{"compound": "CaCoSi", "space_group": "P4/nmm", "method": "HSE06", "density of states within about 0.4 eV of the Fermi level [states/eV per atom]": 0.367}
{"compound": "TaP", "space_group": "I41md", "method": "r2SCAN", "energy of formation [eV per atom]": -1.01}
{"compound": "Ag2SnAs2", "space_group": "P-3m1", "method": "HSE06", "density of states within about 0.4 eV of the Fermi level [states/eV per atom]": 0.315}
{"compound": "SrAgBiS3", "space_group": "P21/m", "method": "r2SCAN+D3(BJ)", "remark": "doubtful: it includes the strain energy of another functional's geometry", "energy of formation [eV per atom]": -1.07}
{"compound": "Te2As2S", "system": "isolated sheet, bilayer, parallel stacking, Te over S", "method": "r2SCAN+rVV10", "electron affinity [eV]": 3.97}
{"compound": "BaCa2Zn2CdIn", "space_group": "R3m", "system": "superlattice, 1/1 stacking", "method": "r2SCAN+SOC", "density of states within about 0.4 eV of the Fermi level [states/eV per atom]": 0.612}
{"compound": "CrWB8", "space_group": "P2/m", "system": "1 + 1 superlattice", "method": "r2SCAN", "energy of formation [eV per atom]": -0.17}
{"compound": "Co8NiPd", "space_group": "Pmmm", "system": "1 + 1 superlattice", "method": "PBEsol", "energy of formation [eV per atom]": 0.04}
{"compound": "Hf3Nb3Si2", "space_group": "R32", "system": "1 + 1 superlattice", "method": "PBEsol", "volume [Å³ per atom]": 17.5}
{"compound": "MgAl2Se2S2", "space_group": "C2", "system": "superlattice, 1/1 stacking", "method": "r2SCAN", "volume [Å³ per atom]": 23.7}
{"compound": "Ti2Co4CuRh", "space_group": "P4/mmm", "system": "superlattice, 2/2 stacking", "method": "PBEsol", "net moment [μB per atom]": 0.10}
{"compound": "CsAlAsH", "space_group": "P3m1", "method": "LDA", "volume [Å³ per atom]": 23.3}
{"compound": "Ru2BC", "space_group": "P-6m2", "system": "superlattice, 1/1 stacking", "method": "HSE06", "density of states within about 0.4 eV of the Fermi level [states/eV per atom]": 0.200}
{"compound": "MgAlGaSe4", "space_group": "P2", "system": "2 + 2 superlattice", "method": "HSE06", "mean distance from Al to its 4 nearest neighbours [Å]": 2.408, "mean distance from Ga to its 4 nearest neighbours [Å]": 2.432}
{"compound": "ScHfN2", "space_group": "P4/mmm", "method": "r2SCAN-L", "calculated band gap [eV]": 0.00}
{"compound": "Ti2Ta2NbWCo2", "space_group": "P-4m2", "system": "2 + 2 superlattice", "method": "r2SCAN+rVV10", "volume [Å³ per atom]": 15.0}